Within transition-state theory on r2SCAN+rVV10, the reaction I* + H* → HI(g) (recombinative desorption) at the two atoms of one dimer (Ge-I and Sn-H) on otherwise Cl-covered Ge(001)-2×1 (2.56 nm² cell) (remark: this method missed its lab check on barriers; the products lie above the transition state) is found to have a log10 of the rate coefficient for crossing the barrier, in s⁻¹, at 300 °C of 3.0, a log10 of the rate coefficient for crossing the barrier, in s⁻¹, at 400 °C of 4.4 and a log10 of the rate coefficient for crossing the barrier, in s⁻¹, at 500 °C of 5.5.
the anatase polymorph of TiO2 with 1 In and 1 Sb incorporated substitutionally at Ti sites for every 16 formula units (lowest-energy arrangement identified, zero stress, space group P1, ideal anatase setting with a ≤ b, monodomain, clamped (constant-strain) response at 0 K) was studied in DFT (PBEsol) (remark: the same calculation in r2SCAN+rVV10 missed its lab check; functionals disagree on whether it's polar; the cell is polar, so this may be a frozen ferroelectric's response), where its smallest principal static dielectric constant ε_s,min equals 25.6, its intermediate principal static relative permittivity equals 61.3 and its maximum principal static relative permittivity equals 66.3.